monoclinic C₁₀H₄Bi₂S₂ (P2₁/c) | HSE06+D3(BJ) (remark: doubtful: the cell isn't fully relaxed) | calculated minimum direct band gap: 0.753 eV
hexagonal V-Sn compound VSn₂ (P6₂22) | DFT (PBEsol) | enthalpy of formation: 0.1 eV/atom
orthorhombic iron cobalt silicide (Fe₅Co₄Si₃) (Imm2) | HISS | DOS within ~0.4 eV of E_F: 0.140 states/eV per atom | electron spin polarization in an energy window around E_F: 55.07 % | highest spin moment of any atom: 3.316 μB
tetragonal Nb-Mo compound Nb₅Mo₃ (P4/mmm), uniaxial strain ε = -1.6% along [001] | DFT (r2SCAN) | atomic volume: 17 Å³ per atom
rhombohedral Mg₃Hg₂SeTe₄ (R3m), +2% biaxial strain in (0001), no Poisson relaxation | DFT (PBEsol) | hole effective mass (harmonic mean over directions): 0.115 mₑ | strain energy: 7.301 meV/atom | average of the two in-plane principal stresses (tension taken as positive): 1.744 GPa
trigonal GaAl₅B₂N₈ (P3m1) | hybrid DFT (HSE06) | atomic volume: 9 Å³ per atom
tetragonal ordered AlP₀.₅Sb₀.₅ (I4̄2d), uniaxial strain ε = -2.4% along [100] | hybrid DFT (HSE06) | electron effective mass m*: 0.33 mₑ
monoclinic CuZnS₂O₈ (C2/m), biaxial ε_∥ = +2.25%, (001) plane | hybrid DFT (HSE06) | magnetic moment per atom: 0.1 μB/atom
C7H7IO4 (P-1) | rVV10 (remark: without LO-TO splitting) | highest Γ-point phonon frequency: 3462 cm^-1
orthorhombic Ti-Ta-Co-Al compound Ti₂Ta₂CoAl₇ (Imm2) | SOGGA | magnetic moment per atom: 0.0 μB/atom
hexagonal Ca-Au-Ag-In compound Ca₃Au₂AgIn₃ (P6̄2m) | PET-OMAD-S (machine-learned potential) | K_0: 57 GPa
tetragonal La₂MnZnAs₂S₂ (P4̄m2), +1% biaxial strain in (100), no Poisson relaxation | hybrid DFT (HSE06) | magnetic moment per atom: 0.0 μB/atom